Computed values

formula, symmetry, functional, r2SCAN gap without SOC [eV]
Li6SnI8, #225, r²SCAN, 2.71